Simulation summary

rVV10 gives an atomically thin sheet of AgF₁₂P₂ (P1̄) (1 layer) a formation energy of -2.25 eV atom⁻¹.
WC predicts that Co₂Ge₂Zr (Fmmm) has an electronic density of states near the Fermi level (within about 0.4 eV) of 0.719 states/eV per atom.